compound; system; functional; minimum P-N bond distance at the defect site [Å]
β-Si3N4; P–Mg complex (P_Si–Mg_Si), C1-symmetric defect with net charge 0; PBEsol at r²SCAN's lattice; 1.571